Crystal  Space group  Method  Remark  Enthalpy of formation [eV per atom]
Ag3HfCl7  Cm  DFT (r2SCAN)  doubtful: it includes the strain energy of another functional's geometry  -1.26
SrRuO3  Pnma  MACE-MPA-0 (machine-learned potential)  -  -1.93